GaFeRhCo in Pmmm by DFT-LDA => N(E) within ~0.4 eV of EF 0.904 states/eV per atom, DOS spin polarization near EF -50.45 %, largest single-site spin moment (m_max) 2.700 μ_B
ZrSc₂N₂ in Immm by r²SCAN => N(E) within ~0.4 eV of EF 0.463 states/eV per atom
LaCl in C2/m by r2SCAN+D3(BJ) => N(E) within ~0.4 eV of EF 0.789 states/eV per atom
Pt₃Se₈ in R3̄ by LAK => N(E) within ~0.4 eV of EF 0.446 states/eV per atom
PtMo₃Nb₄ in Pmmm by r2SCAN+D3(BJ)-ATM => N(E) within ~0.4 eV of EF 0.674 states/eV per atom
Ti2TaMoNb2C6 in C2, -1.5% biaxial strain in the (001) plane, other dimensions held by MN15-L => N(E) within ~0.4 eV of EF 0.297 states/eV per atom
HfYSb in I4/mmm by GGA-PBEsol => N(E) within ~0.4 eV of EF 0.911 states/eV per atom, max. Γ phonon freq. (computed cell) 186.9 cm^-1
PbSi₂ in P2/m by GGA-PBEsol => N(E) within ~0.4 eV of EF 0.204 states/eV per atom
Au₃ScLuLa in I4/mmm by r²SCAN => N(E) within ~0.4 eV of EF 0.720 states/eV per atom
AgAuSc in I4mm by DFT-LDA => N(E) within ~0.4 eV of EF 0.379 states/eV per atom
CrB₂ in P6₃/mmc by r²SCAN => N(E) within ~0.4 eV of EF 0.364 states/eV per atom
L10 CrPt in P4/mmm by HSE12 => N(E) within ~0.4 eV of EF 0.802 states/eV per atom, max. Γ phonon freq. (computed cell) 235.7 cm^-1, largest single-site spin moment (m_max) 3.724 μ_B; vs experiment: CrPt (CuAu (L1_0) type, P4/mmm): ordered moment 2.24 μB (for Cr, 298 K, neutron diffraction)
RuAsO₄ in I4₁md by r²SCAN => N(E) within ~0.4 eV of EF 0.369 states/eV per atom, Voigt–Reuss–Hill shear modulus 113.7 GPa, Young's modulus (Voigt–Reuss–Hill average) 292.6 GPa, elastic stiffness coefficient c11 458.3 GPa, elastic stiffness coefficient c12 49.83 GPa, elastic stiffness coefficient c13 126.6 GPa
Lu2ZrP3 in I4/mmm by HISS => N(E) within ~0.4 eV of EF 0.204 states/eV per atom
FeV₂NbTi₂ in C2/m by MS1 => N(E) within ~0.4 eV of EF 0.941 states/eV per atom, energy relative to the composition-weighted average of Ti₂V₃Fe and Ti₂Nb₃Fe in their R3̄m forms 23.86 meV atom⁻¹
Nb₂W₄C₃Si₃ in P3m1 by LDA (VWN) => N(E) within ~0.4 eV of EF 0.461 states/eV per atom
HgCd₃Sb₄As₄ in R3m, +4.5% (0001) biaxial strain, out-of-plane dimension fixed by r2SCAN+D3(BJ)+SOC => N(E) within ~0.4 eV of EF 0.377 states/eV per atom, mean in-plane normal stress in the tension-positive convention 3.717 GPa
Al₁₀MoNb in P312 by LDA+SOC => N(E) within ~0.4 eV of EF 0.421 states/eV per atom
WZnSe₄ in C2/c by DFT-LDA => N(E) within ~0.4 eV of EF 0.306 states/eV per atom
Al₈LaZn₃ in P3m1 by r2SCAN+SOC => N(E) within ~0.4 eV of EF 0.427 states/eV per atom
Mo6BGe2 in P-31m by LAK => N(E) within ~0.4 eV of EF 0.617 states/eV per atom
ordered NbSe₁.₇₅S₀.₂₅ in P3m1 by rev-vdW-DF2 => N(E) within ~0.4 eV of EF 0.556 states/eV per atom
La2Sc3P4As in Imm2 by HSE => N(E) within ~0.4 eV of EF 0.075 states/eV per atom, energy relative to the composition-weighted average of La₅P₄As and Sc₅P₄As in their Immm forms 133.0 meV atom⁻¹
Y₆N₃S₂O in C2/m, at the lattice parameters of Sc₆N₃S₂O by r2SCAN+rVV10 => N(E) within ~0.4 eV of EF 0.214 states/eV per atom
V₄SiTe₈ in F4̄3m by GGA-PBEsol => N(E) within ~0.4 eV of EF 0.543 states/eV per atom, DOS spin polarization near EF -22.53 %, Voigt–Reuss–Hill shear modulus 39.33 GPa, Young's modulus (Voigt–Reuss–Hill average) 97.53 GPa, elastic stiffness coefficient c11 110.0 GPa, elastic stiffness coefficient c12 38.66 GPa
AgZnTi₄Zr₆ in I4/mmm by r2SCAN+rVV10 => N(E) within ~0.4 eV of EF 1.090 states/eV per atom
BaY2O3 in C2/m by r²SCAN => N(E) within ~0.4 eV of EF 0.354 states/eV per atom, Voigt–Reuss–Hill shear modulus 71.74 GPa, Young's modulus (Voigt–Reuss–Hill average) 172.4 GPa, max. Γ phonon freq. (computed cell) 378.0 cm^-1, Poisson's ratio (Hill) 0.202, polycrystalline longitudinal sound velocity 5.514 km/s
Mn₄Mg₄Si₃Ge in I4mm, under uniaxial strain of +1.5% in the [110] direction by TM (remark: not the ground state; doubtful: the cell isn't fully relaxed) => N(E) within ~0.4 eV of EF 0.525 states/eV per atom, DOS spin polarization near EF -18.97 %, largest single-site spin moment (m_max) 2.117 μ_B, strain energy 1.442 meV atom⁻¹, axial stress under uniaxial loading (tensile positive) 1.872 GPa
SnAu₄Mg in F4̄3m by GGA-PBEsol => N(E) within ~0.4 eV of EF 0.392 states/eV per atom, max. Γ phonon freq. (computed cell) 223.5 cm^-1
Al₂Mo₃V₃C₄ in P3̄m1, at the lattice parameters of Ta₃Mo₃Al₂C₄ by HSE => N(E) within ~0.4 eV of EF 0.555 states/eV per atom
Ni₄SeO₃ in I4̄2m by r2SCAN+rVV10 => N(E) within ~0.4 eV of EF 0.442 states/eV per atom, energy relative to the composition-weighted average of NiO and NiSe in their P42/mmc forms 216.6 meV atom⁻¹
TiVRhPt in Pmmm by HISS => N(E) within ~0.4 eV of EF 0.480 states/eV per atom, max. Γ phonon freq. (computed cell) 275.9 cm^-1, energy relative to the composition-weighted average of V₂RhPt and Ti₂RhPt in their P4/mmm forms -37.86 meV atom⁻¹